We ran one-shot HSE06 on r²SCAN+rVV10 orbitals and geometries on a free-standing (11-20) film of 6 cation layers cut from α (corundum, R-3c) Al2O3 (indexed on a 4.8 × 4.8 × 13.0 Å cell, with 2 H2O taken up on each face per 36 Å² cell) (remark: not checked against measurements; sensitive to the arrangement of H) and found that its IE shift vs. bare film (from bulk Ev, avg. of both faces) is -2.33 eV.
When the reaction O-H* + MoCl5 → O-MoCl4* + HCl at a full inhibitor layer of 2,2,6,6-tetramethyl-3,5-heptanedione (enol) (bound by Hthd + OH* → C11H19O2* + H2O; 1.4 per nm²), less one molecule per cell, on a-SiO2 (4.1 OH/nm²) (1.45 nm² cell, gas at 10 Pa) is calculated with transition-state theory on r²SCAN+rVV10 (remark: not checked against measurements; from a constrained structure, not a true saddle; one patch of a glass that a learned potential made; the products lie above the transition state; the slab has a lower form; with estimated vibrations), the log₁₀ of the net reaction rate per surface site (s⁻¹) at 250 °C, side reactions ignored is 4.1, the log₁₀ of the net reaction rate per surface site (s⁻¹) at 400 °C, side reactions ignored is 3.9 and the log₁₀ of the net reaction rate per surface site (s⁻¹) at 550 °C, side reactions ignored is 3.6.
When F_Ta defect at a depth of 3.3 Å in N-terminated ε-TaN(10-11) (F relaxes off the site) is calculated with rev-vdW-DF2 (remark: this method missed its lab check on pure metals), the formation energy of substitutional F on the Ta site relative to HF(g) − 1/2 H2(g) and Ta(s) is 4.39 eV.
We ran optB88-vdW//rev-vdW-DF2 on Hf(HBr)NBr* dissociation into HfNBr* and HBr* on the Hf/N-terminated HfN(100) surface (remark: the same calculation in rev-vdW-DF2 missed its lab check; the program warned about an electronic state; freeing the products takes more than this barrier; a reactant or product has no intact minimum; further bonds break past the saddle) and found that its activation energy (Ea) relative to the adsorbed reactant state is 0.21 eV.
We ran r²SCAN+rVV10//rev-vdW-DF2 on the reaction Co(Me-amd)* → Co(CH3NC(CH2)NCH3)* + H* on Si-terminated CoSi2(111) (Me-amd: N,N'-dimethylacetamidinate) (remark: this method puts whole depositions too far uphill) and found that its reaction energy with each species adsorbed separately is 0.62 eV.
We ran CCSD(T)//ωB97X-D3(BJ) on the gas-phase dissociative electron attachment e⁻ + MnO2F → MnO2 + F⁻ (remark: not checked against measurements; some of this molecule's thresholds have a large triples correction; a ground state's spin is unsure; spin-contaminated) and found that its Eth (thermochemical, 0 K) is 1.26 eV.
When a pair of neutral Co and Zr atoms in vacuum (lowest electronic state found, positive if the Zr end is positive) is calculated with scalar-relativistic r²SCAN, the electric dipole moment μ(r = 0.6 Å) is 1.19 D, the electric dipole moment μ(r = 0.7 Å) is 1.83 D, the electric dipole moment μ(r = 0.8 Å) is 2.49 D, the electric dipole moment μ(r = 0.9 Å) is 2.85 D, the electric dipole moment μ(r = 1 Å) is 2.86 D and the electric dipole moment μ(r = 1.1 Å) is 2.68 D.
We ran LC-ωPBE-D3(BJ)/SMD//B3LYP-D4 on H3PO4-facilitated water attack on cluster-modeled SiO2 (Si(OH)F2-OSi(OH)3) with Si-O bond rupture in an aqueous medium (3 further explicit waters, etchant at 1 mol/L, associative path) (remark: this method missed its lab check) and found that its relative Gibbs energy of the pre-reactive complex (25 °C, separated reactants as zero) is 4.5 kJ mol⁻¹, its ΔG‡(TS1) vs. separated reactants (Si–O formation, 25 °C) is 34.2 kJ mol⁻¹, its Gibbs free energy of the first intermediate (adduct) relative to the separated reactants at 25 °C is 13.8 kJ mol⁻¹, its Gibbs energy ΔG of transition state 2 (transfer of hydrogen) relative to the infinitely separated reactants at 25 °C is 25.2 kJ mol⁻¹, its Gibbs energy ΔG of the 2nd intermediate (addition complex) relative to the infinitely separated reactants at 25 °C is 24.8 kJ mol⁻¹ and its Int3 adduct free energy vs. free reactants (25 °C) is 46.5 kJ mol⁻¹.
We ran r²SCAN + a Boltzmann size-effect model on AlB2-type scandium diboride (averaged over orientations, single crystal with fully diffuse surfaces) (remark: not checked against measurements; its bulk resistivity comes from a calculation that missed its lab check) and found that its ρ_film (5 nm, 295 K) is 18.3 micro-ohm cm, its ρ_film (10 nm, 295 K) is 13.6 micro-ohm cm, its ρ_film (20 nm, 295 K) is 11.0 micro-ohm cm and its ρ_film (50 nm, 295 K) is 9.38 micro-ohm cm.
When CF2 adsorbed on bare wurtzite-phase ZnO(10-10) (coverage 0.75 per nm², intact) is calculated with HSE06-D3//r²SCAN+rVV10 (remark: not checked against measurements; a bond of the surface opens), the E_ads (negative for stable adsorption) is -2.36 eV.
When a Zn atom (bonded to 4 O; 3.44 Å from the defect) at interstitial H (charge -1; as H on metal; nearest metals Zn at 1.7 Å, In at 1.9 Å, Ga at 3.1 Å, Ga at 3.4 Å and Zn at 3.4 Å) in reduced-density amorphous InGaZnO4 (ρ = 5.53 g cm⁻³) is calculated with HSE06 on r²SCAN geometries (remark: such values missed their lab check; a learned potential made the glass; usually not the lowest form at this charge), the electric quadrupole interaction constant C_Q(⁶⁷Zn) is 19.1 MHz.
When the gas-phase dissociation iPrOH → CH3CH(CH2)OH + H (parent molecule: isopropanol) is calculated with r²SCAN-D4//ωB97X-D3(BJ) (remark: not checked against measurements), the dissociation energy at 0 K is 4.11 eV.
We ran PBEsol ΔSCF on r²SCAN+rVV10 geometries on a Cl atom (bonded to Al, and to Ir of the surface) of intact adsorbed AlMeCl2 on clean Ir(111) (coverage 0.98 per nm²) (remark: not checked against measurements) and found that its core-level Cl 2p3/2 binding-energy shift (relative to Cl bonded to Al in gaseous AlMeCl2, after adding the adsorbate-free surface's work function) is -1.69 eV.
We ran r2SCAN meta-GGA on an O atom (bonded to 1 In and 3 Zn; 2.49 Å from the defect) at an O vacancy holding one H (charge -1; as H on metal; the missing O was bonded to 1 In and 3 Zn; nearest metals In at 1.9 Å, Zn at 1.9 Å, Zn at 2.3 Å, Zn at 2.4 Å and Zn at 3.6 Å) in amorphous In-Zn oxide (In:Zn = 1:2) (remark: not checked against measurements; a learned potential made the glass; it may ionize in a larger cell; metals trap two of the electrons, and in HSE06 such forms are almost never as stable as charge +1; without the cell's charged background, about 0.2 eV higher per unit of positive charge; with the core hole its sign may differ) and found that its initial-state O 1s core-level binding energy shift relative to the O average in the defect-free film is 0.30 eV and its initial-state oxygen 1s core-electron binding energy minus that of the same atom without the defect is 0.23 eV.
When the aqueous conversion of [In(C3H2O4)(H2O)4]⁺ (octahedral, singlet, ligand bound by 2 carboxyl O) to [In(C3H2O4)(H2O)5]⁺ (capped trigonal prismatic, singlet, ligand bound by 2 carboxyl O) (balanced by liquid water; ligand, in any protonation state: malonate) is calculated with ωB97M-V/SMD//B3LYP-D4 with no outer waters (remark: not checked against measurements), the standard free energy change ΔG° at 25 °C is 13.4 kJ mol⁻¹.
When Zr5Pb3Sn [P63/mcm] is calculated with r2SCAN meta-GGA, the cell length a is 8.928 angstrom and the unit-cell parameter c is 6.015 angstrom.